Calculated properties

Within r2SCAN+rVV10, a surface Ir atom (bonded to 9 Ir, and to Ti of the adsorbate; 0.1 Å above the adsorbate-free surface's top heavy atom; one of 3 alike) beside the adsorbed product of the step TiCl3* → TiCl2* + Cl* (earlier: TiCl4 dissociates at its bond to Cl) on bare Ir(111) slab (adsorbate coverage of 0.98 per nm²) (remark: the product may have lower forms) is found to have a smallest bonded Ir–Ir distance of 2.63 Å, a longest Ir-Ir bond distance of 2.82 Å and an Ir–Ti bond length to the adsorbate of 2.40 Å.